- (-111)-oriented monoclinic HfO$_{2}$ after surface hydroxylation (2.3 × 10¹⁴ terminal and 2.3 × 10¹⁴ bridging OH groups/cm²), surface Hf atom (bonded to 6 O and H; 1.7 Å below the adsorbate-free surface's top heavy atom; one of 2 alike) beside intact adsorbed SiH2(NMe2)2, θ = 0.76 nm⁻²: PBEsol ΔSCF on r2SCAN+rVV10 geometries (remark: its lab check passed, but had no case like this; its calibration, in a metal, may not carry over; a bond of the surface opens; less sure for a transition metal in a compound) Hf 4f7/2 binding energy (referenced to the vacuum level of the adsorbate-free surface, calibrated to one measured line) 20.95 eV